First-principles data

* K3NaS2O8 (space group P-3m1), +2.4% biaxial strain in the (10-10) plane, other dimensions held: optB88-vdW (remark: doubtful) hole effective mass m_h* harmonically averaged over directions 4.610 m0
* alpha-HAlO₂: PBEsol hole effective mass m_h* harmonically averaged over directions 2.062 m0
* LuVS₄ (space group I4₁/amd), -2% uniaxial strain along [110]: RPBE hole effective mass m_h* harmonically averaged over directions 1.214 m0
* BiInSeTe2, sheet: PBE hole effective mass m_h* harmonically averaged over directions 0.252 m0
* ordered GaP₀.₂As₀.₈ (space group R3m), +2% biaxial strain in the (0001) plane, other dimensions held: r2SCAN+D3(BJ) hole effective mass m_h* harmonically averaged over directions 0.098 m0
* InAl₂N₃ (space group Cc), +1.5% biaxial strain in the (010) plane, other dimensions held: PBEsol hole effective mass m_h* harmonically averaged over directions 0.646 m0, strain-induced change in total energy 6.428 meV atom⁻¹, mean biaxial stress (tension positive) 5.794 GPa
* ZnSiO3 (space group Ibam), +1.5% uniaxial strain along [100]: LDA hole effective mass m_h* harmonically averaged over directions 1.627 m0
* SrZnTe₂ (space group P3m1), at 0.5 GPa: LDA hole effective mass m_h* harmonically averaged over directions 0.622 m0
* Ba₂MgBr₆ (space group P3̄m1): BLYP+D3(BJ) hole effective mass m_h* harmonically averaged over directions 3.506 m0
* CdBe₄S₅ (space group R3m): PBEsol hole effective mass m_h* harmonically averaged over directions 0.712 m0
* WMoS₂Se₂ (space group Pm): PBE+D3(BJ) hole effective mass m_h* harmonically averaged over directions 0.805 m0
* Cs₂NaBiF₆ (space group Fm3̄m): r2SCAN hole effective mass m_h* harmonically averaged over directions 5.737 m0
* gallium vanadate (space group Cmmm): PBE+U hole effective mass m_h* harmonically averaged over directions 1.810 m0
* lanthanum scandate (space group P3m1): PBEsol hole effective mass m_h* harmonically averaged over directions 1.960 m0
* BeZnS₂ (space group P3m1): optB88-vdW hole effective mass m_h* harmonically averaged over directions 0.555 m0, G_VRH 38.23 GPa, VRH Young's modulus 98.08 GPa, stiffness matrix element C11 124.9 GPa, stiffness matrix element C12 50.32 GPa
* BaPbN2C2S2Cl2 (space group Pm), -0.8% uniaxial strain along [010]: PBEsol (remark: doubtful) hole effective mass m_h* harmonically averaged over directions 0.955 m0
* ordered Ge₀.₁Si₀.₉ (space group Cm), at 6 GPa: PBEsol hole effective mass m_h* harmonically averaged over directions 0.215 m0
* BaSrZr₂O₆ (space group Amm2), +1.5% biaxial strain in the (001) plane: PBE (remark: doubtful) hole effective mass m_h* harmonically averaged over directions 1.266 m0
* ScTaO4 (space group Pc), at 6 GPa: PBEsol (remark: doubtful) hole effective mass m_h* harmonically averaged over directions 2.386 m0
* Mg₄Ga₂O₇ (space group P6₃/mmc), at 16 GPa: PBEsol (remark: doubtful) hole effective mass m_h* harmonically averaged over directions 2.515 m0
* YTi2TaO8 (space group I-4m2): PBE hole effective mass m_h* harmonically averaged over directions 3.958 m0
* Sc₂InAl₂N₅ (space group C2/m), +1% biaxial strain in the (010) plane: PBE (remark: doubtful) hole effective mass m_h* harmonically averaged over directions 0.624 m0
* Zn₂PBr (space group P3m1): r2SCAN+D3(BJ) (remark: doubtful: the gap is so narrow that the bands may be inverted) hole effective mass m_h* harmonically averaged over directions 0.271 m0
* Hf₂SnSiO₈ (space group I4̄m2): LAK (remark: doubtful) hole effective mass m_h* harmonically averaged over directions 3.917 m0
* Cd₂WMoO₈ (space group P2), +2.4% uniaxial strain along [001], other dimensions held: PBE+rVV10L (remark: doubtful) hole effective mass m_h* harmonically averaged over directions 1.781 m0
* AlYO₃ (space group P3m1): LDA hole effective mass m_h* harmonically averaged over directions 1.248 m0
* KLi₂F₃ (space group Immm), at 4.5 GPa: r2SCAN+D3(BJ) (remark: doubtful) hole effective mass m_h* harmonically averaged over directions 3.027 m0
* Zn2SiGeP4 (space group Pc): PBEsol hole effective mass m_h* harmonically averaged over directions 0.300 m0
* KLaHf₂O₆ (space group Amm2): PBEsol hole effective mass m_h* harmonically averaged over directions 1.329 m0
* TaIrO₄ (space group P2₁/c), at 15 GPa: r2SCAN (remark: doubtful) hole effective mass m_h* harmonically averaged over directions 1.110 m0
* Al₃P₂As (space group P3m1), +1.6% biaxial strain in the (0001) plane: revPBE+D3(BJ) hole effective mass m_h* harmonically averaged over directions 0.321 m0, strain-induced change in total energy 6.172 meV atom⁻¹, mean biaxial stress (tension positive) 2.943 GPa
* AuAgO₈Br₂ (space group R3m), at 1.5 GPa: PBE+D3(BJ) (remark: doubtful: the gap is so narrow that the bands may be inverted) hole effective mass m_h* harmonically averaged over directions 0.309 m0